Simulation summary

We ran ωB97X-D3(BJ) on the product complex of the gas-phase ligand exchange Cu(iPr-amd) + SiH2I2 → CuI + SiH2IN(C(CH3)(NCH(CH3)2))(CH(CH3)2) (singlet; iPr-amd: N,N'-diisopropylacetamidinate) and found that its entropy change from the isolated reactants at 298 K and 1 bar is -188.4 J/(mol K), its Cu···I separation in the additional bonding contact between the reactants is 2.47 Å, its Mayer bond order (MBO) of the additional Cu–I bond linking the reactants is 0.68 and its Hirshfeld charge of the first reactant fragment is 0.40 e.